First-principles data

1. ZnCu2SiSe4 (Pmn21), +1% biaxial strain parallel to (010): GLLB-SC theoretical smallest direct gap 1.534 eV; vs expt.: unstrained ZnCu2SiSe4 (wurtz-stannite, Pmn21): smallest direct gap = 2.35 eV (300 K)